Calculated properties

Within r²SCAN+rVV10, rhombohedral Sc-Zr-Bi compound ScZrBi2 [R-3m, No. 166] is found to have a magnetic moment of 0.00 Bohr magnetons per atom.
Within DFT-r2SCAN, the (1-10) surface plane of triclinic Ta35WN18 (tantalum tungsten nitride) [P1, No. 1] is found to have an E_surf of 2.97 J m⁻².
cubic LiInSe2 (lithium indium selenide) [Fd-3m, No. 227] was studied in DFT-r2SCAN, where its bulk elastic modulus equals 47 GPa.
tetragonal Sr4Ti3GeO12 (100) [P4/mnc, No. 128] was studied in DFT-r2SCAN, where its E_surf equals 1.24 J m⁻².
Within DFT-HSE06, monoclinic LiGdAg15In15Se16S16 [P2, No. 3] is found to have a computed Eg of 1.42 eV.
TlCaReO5 [Cmcm] was studied in DFT-r2SCAN, where its average volume per atom equals 16.1 A^3/atom.
Within DFT-r2SCAN, NASICON-type NaSn2(PO4)3 [R-3, No. 148] is found to have a magnetic moment of 0.00 Bohr magnetons per atom.
hexagonal Ca-Pd-Ag compound CaPd6Ag [P63/mmc, No. 194] was studied in DFT-r2SCAN, where its magnetic moment equals 0.00 Bohr magnetons per atom.
Within DFT-r2SCAN, the (111) surface plane of orthorhombic Pt5Si3 (platinum silicide) [Pbam, No. 55] is found to have an E_surf of 1.16 J m⁻².
Within DD-RSH-CAM with spin-orbit coupling, monoclinic Ag3InF6 (silver indium fluoride) [P21/c, No. 14] is found to have a computed DD-RSH-CAM minimum direct gap minus fundamental gap of 0.00 eV.
Within r²SCAN+rVV10, triclinic GaC2H6TeI [P1, No. 1] is found to have an average volume per atom of 15.7 A^3/atom.
tetragonal BaAc4P4S [I4/m, No. 87] was studied in DFT-HSE06, where its computed Eg equals 0.82 eV.
rhombohedral GaSb2 (gallium antimonide) [R3m, No. 160] was studied in r²SCAN+rVV10, where its G equals 30 GPa and its elastic modulus equals 75 GPa.
tetragonal MnNbO5 (manganese niobium oxide) [P4/n, No. 85] was studied in r²SCAN+rVV10, where its enthalpy of formation equals -2.17 eV per atom.
Within r²SCAN+rVV10, rhombohedral ordered LiBiTe0.5Se1.5 [R-3m, No. 166] is found to have a magnetic moment of 0.00 Bohr magnetons per atom.
Ba15EuNi16O32 [Pm] was studied in HSEsol, where its average volume per atom equals 15.6 A^3/atom.
orthorhombic YBiS3 (yttrium bismuth sulfide) [Pnma, No. 62] was studied in r²SCAN+rVV10, where its density ρ equals 5.24 g/cm^3, its E_hull (compound itself excluded from the hull) equals 36 meV/atom and its cohesion energy equals 4.63 eV per atom.
Within r²SCAN+U, monoclinic LuFe2O5 (lutetium iron oxide) [P21/c, No. 14] is found to have an average volume per atom of 10.9 A^3/atom.
Within DFT-r2SCAN, monoclinic KTaMoO6 (potassium tantalum molybdenum oxide) [Cc, No. 9] is found to have a self-trapping energy EST for electrons of 1.17 eV, an energy of the self-trapped electron level below the conduction band edge of 2.54 eV and a small electron polaron binding energy on a metal or metalloid site of 1.17 eV.
Within DFT-r2SCAN, monoclinic BaSc8As4Se6 [P21/m, No. 11] is found to have a bulk elastic modulus of 66 GPa.
SrB5C2N3 [Cmcm] was studied in DFT-r2SCAN, where its density ρ equals 2.45 g/cm^3, its E_hull (compound itself excluded from the hull) equals 30 meV/atom and its cohesion energy equals 6.56 eV per atom.
hexagonal RbLa2Te3 (rubidium lanthanum telluride) [P63/mmc, No. 194] was studied in r²SCAN+rVV10, where its magnetic moment equals 0.00 Bohr magnetons per atom.
Within DFT-PBEsol, hexagonal La-Mg-Ni-Zn compound La3Mg3Ni2Zn (10-11) [P-62m, No. 189] (NM calculation) is found to have a work function φ of 3.16 eV.
Within DFT-r2SCAN, the (111) surface of MgTiOsIr [F-43m] is found to have an E_surf of 2.49 J m⁻².